First-principles data

We ran r2SCAN+D3(BJ) on XeBr2 (space group I4/mmm) (remark: doubtful) and found that its effective mass of electrons is 0.70 m₀.
When AsOBr (space group P4/nmm, #129) is calculated with r²SCAN, the effective mass of electrons is 0.26 m₀.
We ran rVV10 on SP2O6F2 (space group P-3, #147) and found that its effective mass of electrons is 3.32 m₀.
We ran r²SCAN on CaMg5Bi4 intermetallic (space group P-3m1, #164) and found that its effective mass of electrons is 0.25 m₀.
We ran r2SCAN+D3(BJ)-ATM on Ba2SrAl2MoO9 (space group P-3m1) and found that its effective mass of electrons is 1.30 m₀.
When Na2HgGeSSe3 (space group Cm, #8) is calculated with TM, the effective mass of electrons is 0.16 m₀.
We ran r²SCAN on BaSr2CaO4 (space group P4/mmm) and found that its effective mass of electrons is 0.54 m₀.
When tetragonal scheelite LuNbO4 is calculated with GGA-PBEsol (remark: doubtful), the effective mass of electrons is 2.11 m₀.
When MgPo (space group F-43m) is calculated with r2SCAN+rVV10+SOC, the effective mass of electrons is 0.09 m₀.
We ran r²SCAN on Na2ClI (space group I-42d, #122) and found that its effective mass of electrons is 0.40 m₀.
When RbTaOI2Br2 (space group C2, #5) is calculated with MVS (remark: doubtful), the effective mass of electrons is 1.36 m₀.
We ran r2SCAN-L on rubidium sodium hydride (Rb4NaH5) (space group R-3m, #166) (remark: doubtful) and found that its effective mass of electrons is 0.52 m₀.
We ran HSE on Ag2CdSnSeS3 (space group Pm, #6) and found that its effective mass of electrons is 0.18 m₀.
We ran r2SCAN+D3(BJ) on LuScCu2O4 (space group P-3m1) and found that its effective mass of electrons is 0.94 m₀.
When RbLiTeCl6 (space group P312, #149) is calculated with GGA-PBEsol, the effective mass of electrons is 1.69 m₀.
When lutetium tantalum niobium oxide (Lu2TaNbO8) (space group P2, #3) is calculated with r2SCAN+D3(BJ), the effective mass of electrons is 4.28 m₀.
We ran WC on beryllium zinc sulfide (BeZn3S4) (space group P-4m2, #115) and found that its effective mass of electrons is 0.22 m₀.
We ran r2SCAN+D3(BJ)-ATM on Sr6Te5Se (space group C2/m, #12) (remark: doubtful) and found that its effective mass of electrons is 0.36 m₀.
We ran GGA-PBEsol on cesium rubidium potassium phosphide (CsRbKP) (space group F-43m, #216) and found that its effective mass of electrons is 0.16 m₀.
When Mg3Ge2ZnO6 (space group Pm, #6) is calculated with HSE, the effective mass of electrons is 0.57 m₀.
When InAl4P2Sb3 (space group Cm) is calculated with r²SCAN (remark: doubtful), the effective mass of electrons is 0.35 m₀.
When barium tin oxide (Ba2SnO4) (space group Pbam, #55) is calculated with r²SCAN, the effective mass of electrons is 0.40 m₀.
We ran vdW-DF-cx on ZrGeO4 (space group Cmmm, #65) and found that its effective mass of electrons is 0.34 m₀.
We ran PBEsol+SOC on NaHSe (space group C2, #5) and found that its effective mass of electrons is 0.36 m₀.
We ran HSE on silver copper aluminum telluride (AgCuAl2Te4) (space group I-42m, #121) and found that its effective mass of electrons is 0.15 m₀.
When barium tantalum niobium oxide (BaTaNbO6) (space group Cm, #8) is calculated with mTASK, the effective mass of electrons is 1.35 m₀.
When calcium magnesium telluride (CaMgTe2) (space group R-3m, #166) is calculated with r²SCAN, the effective mass of electrons is 0.35 m₀.
We ran rVV10 on ScBiSb2Se2Te4 (space group Pm, #6) and found that its effective mass of electrons is 0.25 m₀.
When Zn2Sb2O7 (space group C2/m, #12) is calculated with HSE, the effective mass of electrons is 0.31 m₀.
We ran MGGAC on CsRbSe2 (space group Pmc21) and found that its effective mass of electrons is 1.34 m₀.
When Li2Bi2O2SSe (space group P4mm, #99) is calculated with HSE06+D3(BJ), the effective mass of electrons is 0.27 m₀.
When Ga5As4Sb (space group I-4m2, #119) is calculated with r²SCAN, the effective mass of electrons is 0.04 m₀.